DFT results

MgO, nitrogen-sodium pair (N$_{\mathrm{O}}$–Na$_{\mathrm{Mg}}$), charge +3, spin 1/2, about C1 symmetry, nucleus: Na with 5 O at 2.13 to 2.27 Å and 1 N at 2.31 Å, part of the defect, 2.31 Å from the atom with the most spin by HSE06 -> sodium-23 electric quadrupole coupling constant eQV_zz/h 3.77 MHz, EFG asymmetry parameter η 0.16, site spin magnetisation (Voronoi-cell integration) 0.000 electrons, PAW-sphere s spin population of the atom -0.001 electrons
alpha-quartz SiO$_2$ (#154), aluminum-sodium pair (Al$_{\mathrm{Si}}$–Na$_{\mathrm{i}}$), charge +1, spin 1/2, about C1 symmetry, nucleus: Na with 6 O at 2.18 to 2.55 Å, part of the defect, 3.45 Å from the atom with the most spin by r2SCAN on HSE06 geometries (remark: HSE06, which gave the structure, may spread the hole too far) -> sodium-23 electric quadrupole coupling constant eQV_zz/h -5.31 MHz, site spin magnetisation (Voronoi-cell integration) 0.000 electrons